Computed values

crystal; system; functional; remark; quadrupole coupling C_Q of ⁷¹Ga [MHz]
amorphous InGaZnO4; Ga atom (bonded to 4 O at 1.81 to 1.87 Å) (the lower in coupling of 2 such), defect-free, quenched sample 4; LAK on r²SCAN geometries; "such values missed their lab check; a learned potential made the glass"; -12.3